{"compound": "Cs2SrS2O8", "space_group": "R-3m", "method": "HSE06+BSE", "binding energy E_bind of the lowest momentum-direct exciton [eV]": 1.108, "n at 589 nm including e–h interaction": 1.702}
{"compound": "La2S3", "space_group": "R-3c", "expt.": "La2S3 (phase not stated): band gap = 2.8 eV", "method": "MVS", "calculated band gap [eV]": 3.28}
{"compound": "Al₂NP", "space_group": "No. 31", "system": "pressurized to 12 GPa", "method": "DFT-HSE06", "calculated band gap [eV]": 0.90}
{"compound": "PbNi₂Ta", "space_group": "No. 225", "method": "DFT-PBEsol", "compression modulus [GPa]": 183}